Calculations on Ti3ZrRu4 (C2/m) (constrained to the Hf3ZrRu4 lattice) with r2SCAN meta-GGA yield a density of states within about 0.4 eV of the Fermi level of 0.322 states/eV per atom. With HSE06 hybrid DFT, we obtain for Ag2BiSbSe4 (Cmme) a density of states within about 0.4 eV of the Fermi level of 0.083 states/eV per atom. With r²SCAN+rVV10, we obtain for Sr4Ru2CoNiSi4 (Fmm2) a density of states within about 0.4 eV of the Fermi level of 0.535 states/eV per atom. With r²SCAN+SOC, we obtain for Pt5Ga3 (Pbam) (under uniaxial strain of -3% in the [001] direction, other dimensions fixed) a density of states within about 0.4 eV of the Fermi level of 0.270 states/eV per atom. With HSE06 hybrid DFT, we obtain for MoCoPt2 (Pmm2) (parallel spins) a density of states within about 0.4 eV of the Fermi level of 0.367 states/eV per atom, a spin polarisation near the Fermi level of 26.32 % and a largest spin moment on one atom of 2.371 μB. With OFR2, we obtain for In2Pt (I4/mcm) (constrained to the In2Cu lattice) a density of states within about 0.4 eV of the Fermi level of 0.367 states/eV per atom. Calculations on In5GaNAs5 (Cm) (external pressure of 6 GPa) with DFT-LDA yield a density of states within about 0.4 eV of the Fermi level of 0.115 states/eV per atom. Calculations on Ta6S (P-1) with r2SCAN meta-GGA yield a density of states within about 0.4 eV of the Fermi level of 0.576 states/eV per atom, a shear modulus (Hill average) of 81.38 GPa, a Young's modulus (Hill average) of 215.8 GPa, a Poisson's ratio (Hill average) of 0.326, a longitudinal speed of sound in a polycrystal of 4.557 km/s and a transverse speed of sound in a polycrystal of 2.316 km/s. With HISS, we obtain for Zr2CrMnCo2 (Cmcm) (remark: doubtful: it relaxed to a cell whose proportions differ from the given one's by over 8%) a density of states within about 0.4 eV of the Fermi level of 0.488 states/eV per atom, a spin polarisation near the Fermi level of -1.40 % and a largest spin moment on one atom of 4.252 μB. Calculations on CrTiN2 (Cm) with r2SCAN meta-GGA yield a density of states within about 0.4 eV of the Fermi level of 0.263 states/eV per atom and a largest spin moment on one atom of 2.323 μB. With r²SCAN+rVV10, we obtain for Ru6Pt6CuNi3 (Fmm2) (constrained to the Ru6Co6CuNi3 lattice) a density of states within about 0.4 eV of the Fermi level of 1.053 states/eV per atom. With r2SCAN meta-GGA, we obtain for HfZrB (P21/m) (P21/m site ordering, fraction of unlike pairs = 54%) a density of states within about 0.4 eV of the Fermi level of 0.568 states/eV per atom and an energy relative to the P2/m order of 2.486 meV/atom. Calculations on CoIn2 (P6222) (external pressure of 7.5 GPa) with DFT (PBEsol) yield a density of states within about 0.4 eV of the Fermi level of 0.843 states/eV per atom and an enthalpy relative to the Fddd structure of 7.510 meV/atom. With HSE12, we obtain for LaCoNiGa5 (C2/c) a density of states within about 0.4 eV of the Fermi level of 0.270 states/eV per atom. With r2SCAN meta-GGA, we obtain for Cu9Zn2 (C2/m) a density of states within about 0.4 eV of the Fermi level of 0.280 states/eV per atom. Calculations on Sr4In2Cu6Sn3Ge5 (Fmm2) with HSE06 hybrid DFT yield a density of states within about 0.4 eV of the Fermi level of 0.222 states/eV per atom. Calculations on Mn5B2 (C2/c) with DFT (PBEsol) yield a density of states within about 0.4 eV of the Fermi level of 1.090 states/eV per atom, a spin polarisation near the Fermi level of 8.21 % and a largest spin moment on one atom of 1.040 μB. With r²SCAN-L, we obtain for Mg3MoN3 (Cmcm) a density of states within about 0.4 eV of the Fermi level of 0.104 states/eV per atom. Calculations on NbWMn4 (P-3m1) ((0001) biaxial strain, ε∥ = +3%, ε⊥ = 0) with vdW-DF3-opt1 (remark: doubtful: the average over energy may be far from the value at the Fermi level itself, and can even change the other way) yield a density of states within about 0.4 eV of the Fermi level of 1.498 states/eV per atom. Calculations on Ba3V2O7 (I4/mmm) (spins ferromagnetic) with DFT-LDA yield a density of states within about 0.4 eV of the Fermi level of 0.371 states/eV per atom, a spin polarisation near the Fermi level of 14.76 % and a largest spin moment on one atom of 0.304 μB. With r2SCAN meta-GGA, we obtain for Y5HfN6 (C2/m) (external pressure of 5 GPa) a density of states within about 0.4 eV of the Fermi level of 0.118 states/eV per atom. Calculations on HfScIr2 (P42/mmc) with HSE06 hybrid DFT (remark: doubtful: the cells may differ in a second way, such as a distortion that only some of them made, so their differences needn't come from the stated change) yield a density of states within about 0.4 eV of the Fermi level of 0.561 states/eV per atom. Calculations on HfZrCu2Ga2 (P-3m1) with rev-vdW-DF2 yield a density of states within about 0.4 eV of the Fermi level of 0.645 states/eV per atom. With HSE06 hybrid DFT, we obtain for Ti5Co6Cu (Immm) (under uniaxial strain of +3% in the [001] direction, other dimensions fixed) a density of states within about 0.4 eV of the Fermi level of 0.409 states/eV per atom, an energy relative to the unstrained cell of 10.58 meV/atom and a uniaxial stress, positive in tension of 8.857 GPa. Calculations on Ti2PtAl3 (P63/mmc) with SCAN yield a density of states within about 0.4 eV of the Fermi level of 0.581 states/eV per atom, a spin polarisation near the Fermi level of -14.45 % and a largest spin moment on one atom of 0.897 μB. Calculations on HfB12 (Fm-3m) with DFT-LDA yield a density of states within about 0.4 eV of the Fermi level of 0.097 states/eV per atom. With DFT (PBEsol), we obtain for CrHgO2 (R-3m) (spins up-down-up-down) a density of states within about 0.4 eV of the Fermi level of 0.678 states/eV per atom, a largest spin moment on one atom of 2.183 μB and an energy relative to the parallel start of 86.59 meV per Cr atom. With DFT-LDA, we obtain for MgPd4O8 (R-3m) a density of states within about 0.4 eV of the Fermi level of 0.611 states/eV per atom. With BLYP, we obtain for Pd3NiAu2 (P4/mmm) (ferromagnetic order) a density of states within about 0.4 eV of the Fermi level of 0.929 states/eV per atom, a spin polarisation near the Fermi level of -40.48 % and a largest spin moment on one atom of 0.844 μB. Calculations on InCrO2 (C2/m) (+1.5% biaxial strain in the (010) plane) with MS-B86bl yield a density of states within about 0.4 eV of the Fermi level of 0.090 states/eV per atom and a largest spin moment on one atom of 2.820 μB. Calculations on TiVMn4 (P-3m1) (constrained to the TiNbMn4 lattice) with HSE06 hybrid DFT yield a density of states within about 0.4 eV of the Fermi level of 0.881 states/eV per atom. Calculations on MoWN2 (P-6m2) (external pressure of 20 GPa) with HSE06 hybrid DFT yield a density of states within about 0.4 eV of the Fermi level of 0.403 states/eV per atom.